YLuSe2F2 in R-3m by DFT-PBE (remark: without LO-TO splitting) -> highest phonon wavenumber at q = 0 (without LO–TO splitting) 414 cm⁻¹
TiWGe2Si2 in F222 by SevenNet-0 (machine-learned potential) (remark: without LO-TO splitting) -> highest phonon wavenumber at q = 0 (without LO–TO splitting) 299 cm⁻¹
PdAuSn8 in C222 by PET-OMat-S (machine-learned potential) (remark: without LO-TO splitting) -> highest phonon wavenumber at q = 0 (without LO–TO splitting) 148 cm⁻¹
Fe2CoNi in P4/mmm by EAM (force field) (remark: doubtful: it relaxed to a cell whose proportions differ from the given one's by over 8%; without LO-TO splitting) -> highest phonon wavenumber at q = 0 (without LO–TO splitting) 278 cm⁻¹
RuCoSi2 in P21 by SevenNet-l3i5 (machine-learned potential) (remark: without LO-TO splitting) -> highest phonon wavenumber at q = 0 (without LO–TO splitting) 398 cm⁻¹
TaNbCN in Cm by PET-MAD-S 1.6 (machine-learned potential) (remark: without LO-TO splitting) -> highest phonon wavenumber at q = 0 (without LO–TO splitting) 610 cm⁻¹
LiInTe2 in P3m1 by DFT-PBEsol (remark: without LO-TO splitting) -> highest phonon wavenumber at q = 0 (without LO–TO splitting) 371 cm⁻¹
TiMoAl4 in P2/m by EAM (force field) (remark: doubtful: it relaxed to a cell whose proportions differ from the given one's by over 8%; without LO-TO splitting) -> highest phonon wavenumber at q = 0 (without LO–TO splitting) 276 cm⁻¹
Fe5Ni2 in C2/m by MACE-MPA-0 (machine-learned potential) (remark: without LO-TO splitting) -> highest phonon wavenumber at q = 0 (without LO–TO splitting) 221 cm⁻¹
Sn2GeSSe5 in Cm by PET-OMat-S+D3(BJ) (machine-learned potential) (remark: without LO-TO splitting) -> highest phonon wavenumber at q = 0 (without LO–TO splitting) 293 cm⁻¹
YNbO4 in P21 by MACE-MPA-0 (machine-learned potential) (remark: without LO-TO splitting) -> highest phonon wavenumber at q = 0 (without LO–TO splitting) 721 cm⁻¹; vs experiment: YNbO4 (M fergusonite (monoclinic), C2/c): highest zone-centre phonon = 832 cm⁻¹ (Raman-active modes only, Raman spectroscopy)
NiCuAl3 in P3m1 by SevenNet-l3i5 (machine-learned potential) (remark: without LO-TO splitting) -> highest phonon wavenumber at q = 0 (without LO–TO splitting) 367 cm⁻¹
MoCrAl in I4mm by SevenNet-l3i5 (machine-learned potential) (remark: without LO-TO splitting) -> highest phonon wavenumber at q = 0 (without LO–TO splitting) 319 cm⁻¹
TiNbSiGe in Cm by DFT-PBE (remark: without LO-TO splitting) -> highest phonon wavenumber at q = 0 (without LO–TO splitting) 371 cm⁻¹
TiRuNiAl in P4mm by PET-OMat-S (machine-learned potential) (remark: without LO-TO splitting) -> highest phonon wavenumber at q = 0 (without LO–TO splitting) 390 cm⁻¹
TiNb2CN2 in P-3m1 by MACE-MPA-0 (machine-learned potential) (remark: without LO-TO splitting) -> highest phonon wavenumber at q = 0 (without LO–TO splitting) 506 cm⁻¹
YSc5N6 in C2/m by DFT-PBE (remark: without LO-TO splitting) -> highest phonon wavenumber at q = 0 (without LO–TO splitting) 623 cm⁻¹
MoWSi4 in P4/nmm by PET-MAD-S 1.6 (machine-learned potential) (remark: without LO-TO splitting) -> highest phonon wavenumber at q = 0 (without LO–TO splitting) 447 cm⁻¹
Ga4AlP5 in R3m by DFT (LDA) (remark: without LO-TO splitting) -> highest phonon wavenumber at q = 0 (without LO–TO splitting) 456 cm⁻¹
CuZnAl4 in I422 by PET-OMAD-S (machine-learned potential) (remark: without LO-TO splitting) -> highest phonon wavenumber at q = 0 (without LO–TO splitting) 304 cm⁻¹
WMoS2Se2 in Pm by PBE+D3(BJ) (remark: without LO-TO splitting) -> highest phonon wavenumber at q = 0 (without LO–TO splitting) 429 cm⁻¹
InGa4As5 in R3m by MACE-MPA-0 (machine-learned potential) (remark: without LO-TO splitting) -> highest phonon wavenumber at q = 0 (without LO–TO splitting) 250 cm⁻¹
MgCdZn2O4 in P3m1 by DFT-PBEsol (remark: without LO-TO splitting) -> highest phonon wavenumber at q = 0 (without LO–TO splitting) 597 cm⁻¹
BN in P-6m2, 2D sheet, 2-layer by rev-vdW-DF2 (remark: without LO-TO splitting) -> highest phonon wavenumber at q = 0 (without LO–TO splitting) 1344 cm⁻¹
InGaSe2 in R3m by DFT (LDA) (remark: without LO-TO splitting) -> highest phonon wavenumber at q = 0 (without LO–TO splitting) 271 cm⁻¹
BiSbSTe2 in R3m by MACE-MPA-0+D3(BJ) (machine-learned potential) (remark: without LO-TO splitting) -> highest phonon wavenumber at q = 0 (without LO–TO splitting) 214 cm⁻¹
YSc3In2N6 in C2/m by PET-OMat-S (machine-learned potential) (remark: without LO-TO splitting) -> highest phonon wavenumber at q = 0 (without LO–TO splitting) 583 cm⁻¹
InGaAsBi in R3m by DFT-PBE (remark: without LO-TO splitting) -> highest phonon wavenumber at q = 0 (without LO–TO splitting) 226 cm⁻¹
Rb2PdAgF6 in I4/mmm by DFT-PBEsol (remark: without LO-TO splitting) -> highest phonon wavenumber at q = 0 (without LO–TO splitting) 479 cm⁻¹
InGa2Al2As5 in Imm2 by PET-OMAD-S (machine-learned potential) (remark: without LO-TO splitting) -> highest phonon wavenumber at q = 0 (without LO–TO splitting) 369 cm⁻¹
BiSbSeTe2 in R3m by PBE+D3(BJ) (remark: without LO-TO splitting) -> highest phonon wavenumber at q = 0 (without LO–TO splitting) 169 cm⁻¹
BaMnCoAs2 in I-4m2 by SevenNet-l3i5 (machine-learned potential) (remark: without LO-TO splitting) -> highest phonon wavenumber at q = 0 (without LO–TO splitting) 231 cm⁻¹